Simulation summary

[MS1] B1 vanadium carbide: E_form = -0.44 eV per atom [observed: formation enthalpy -24.1 kcal/mol (cubic face-centered)]
[r²SCAN] Ag₃PTe₄ (P4̄3m): E_form = 0.05 eV per atom
[LDA] AlB₃N₄ (Cm) (remark: doubtful: it includes the strain energy of another functional's geometry): E_form = -1.34 eV per atom
[r²SCAN] NaLuCo₄O₈ (sodium lutetium cobalt oxide) (F4̄3m): E_form = -1.80 eV per atom
[AM05] In₄GaSb₅ (indium gallium antimonide) (I4̄) (remark: doubtful: it includes the strain energy of another functional's geometry): E_form = -0.10 eV per atom
[PET-OMat-S (machine-learned potential)] intermetallic Pt₃Co₂ (Cmmm): E_form = -0.06 eV per atom
[RPA@r2SCAN] Li₃VO₄ (lithium orthovanadate) (I4̄2m): E_form = -2.46 eV per atom
[BEEF-vdW] AgCuLa₂Sr₂O₈ (Amm2) (remark: doubtful: it includes the strain energy of another functional's geometry): E_form = -2.16 eV per atom